When Ti substituting for In (site 2 of 2) in monoclinic InVO4 in C2/m (1 in 4) is calculated with GGA-PBEsol, the substitution energy E_sub is -3.35 eV.
We ran r²SCAN on Si substituting for C (next to 4 Ta and 2 W) in C₆Ta₂TiW₃ in P4mm (1 in every 24 substituted) and found that its substitution energy E_sub is 4.02 eV.
When Ga substituting for Zn (site 1 of 2) in MgRh₄TiZn₂ in P4/mmm (1 in every 8 substituted) is calculated with vdW-DF2 (remark: doubtful: it includes the strain energy of another functional's geometry), the substitution energy E_sub is -0.57 eV.
We ran r²SCAN on As substituting for P in hexagonal tricopper phosphide (1 in every 6 substituted) and found that its substitution energy E_sub is 0.48 eV.
When Hg substituting for Al (site 5 of 5) in Ni2Al9 in P21/c (1 in 36) is calculated with PET-MAD-S 1.6 (machine-learned potential), the substitution energy E_sub is 0.74 eV.
We ran PET-OMat-S (machine-learned potential) on Ni substituting for Zn (next to 1 Al, 8 Au and 5 Zn) in AlAu₅Zn₄ in P4/mmm (1 in every 16 substituted) and found that its substitution energy E_sub is 0.08 eV.
When Mg substituting for In (site 1 of 2) in In₃MnPt₁₂ in P4/mmm (1 in every 6 substituted) is calculated with PET-OMat-S (machine-learned potential), the substitution energy E_sub is -0.87 eV.
We ran HSE on Si substituting for P (next to 2 Al and 2 Ga) in Al₃GaP₂Sb₂ in Cm (1 in every 12 substituted) (remark: doubtful: it includes the strain energy of another functional's geometry) and found that its substitution energy E_sub is 2.02 eV.